With r2SCAN+rVV10, we obtain for a C atom (bonded to H and 2 C; one of 2 alike) of intact adsorbed pyrrole on adsorbate-free cubic-phase TaN(100) with structural distortion (θ = 0.65 nm⁻²) (remark: the thin slab distorts; the surface is metastable, as it has a lower form) a length of the C–H bond of 1.08 angstrom, a lower end of the C–C bond-length range of 1.35 angstrom, a maximum C–C bond length of 1.48 angstrom and a height above the topmost non-hydrogen atom of the adsorbate-free surface of 2.0 angstrom.